Computed values

Compound  Space group  Case  Functional  Remark  Result
C₆H₆O₇  P2₁2₁2₁, no. 19  pressure: 1.5 GPa  rVV10  doubtful  reciprocal of the direction-averaged inverse hole effective mass 8.576 m0
LiYBaS₃  P2₁/m, no. 11  -  DFT-PBEsol  doubtful  reciprocal of the direction-averaged inverse hole effective mass 1.004 m0
SiP₂O₆F₂  P3̄, no. 147  (0001)-plane biaxial strain: +1.5%, cell clamped out of plane  rev-vdW-DF2  doubtful  reciprocal of the direction-averaged inverse hole effective mass 2.770 m0
ordered Mg₀.₂Zn₀.₈S₀.₂Se₀.₈  R3m, no. 160  -  DFT-PBEsol  -  reciprocal of the direction-averaged inverse hole effective mass 0.310 m0
Pb3ZrTi2O9  Cm  -  LAK  -  reciprocal of the direction-averaged inverse hole effective mass 0.601 m0
Pb₃P₂Se₆  P3̄, no. 147  -  DFT (r2SCAN)  -  reciprocal of the direction-averaged inverse hole effective mass 0.323 m0
C₅H₅FIN  P2₁/m, no. 11  pressure: 4.5 GPa  r2SCAN+D3(BJ)  doubtful  reciprocal of the direction-averaged inverse hole effective mass 1.378 m0
WAlInO₆  P3̄1c, no. 163  biaxially strained by +2.4% in the (112̄0) plane  DFT (r2SCAN)  doubtful  reciprocal of the direction-averaged inverse hole effective mass 2.024 m0
zircon-type LuVO4  I41/amd  +3% biaxial strain in the (001) plane  DFT (r2SCAN)  -  reciprocal of the direction-averaged inverse hole effective mass 4.650 m0; strain energy 16.52 meV per atom; average of the two in-plane principal stresses (tension taken as positive) 6.966 GPa
PbMg₃SrN₄  Cm, no. 8  uniaxial strain ∥ [001]: +1.5%  DFT-PBEsol  doubtful  reciprocal of the direction-averaged inverse hole effective mass 0.430 m0
RhPbRbF₆  F4̄3m, no. 216  pressure: 4 GPa  DFT (LDA)  doubtful  reciprocal of the direction-averaged inverse hole effective mass 4.243 m0
Na2H16SO12  P-1  +0.75% biaxial strain in the (001) plane  DFT (LDA)  doubtful  reciprocal of the direction-averaged inverse hole effective mass 8.536 m0
anti-K2NiF4-type Ca₄As₂O  -  -  DFT (r2SCAN)  -  reciprocal of the direction-averaged inverse hole effective mass 0.503 m0
Sr4ZnCdSi4O2S12  P-4  -  DFT (r2SCAN)  doubtful  reciprocal of the direction-averaged inverse hole effective mass 1.322 m0
C₆F₄Br₂  P2₁/c, no. 14  cell parameters taken from C₆F₄I₂  r2SCAN+D3(BJ)-ATM  doubtful  reciprocal of the direction-averaged inverse hole effective mass 3.011 m0
ordered Sr₃Si₀.₅Ge₀.₅O  P4/mmm, no. 123  -  hybrid DFT (HSE06)  doubtful: the gap is so narrow that the bands may be inverted  reciprocal of the direction-averaged inverse hole effective mass 0.063 m0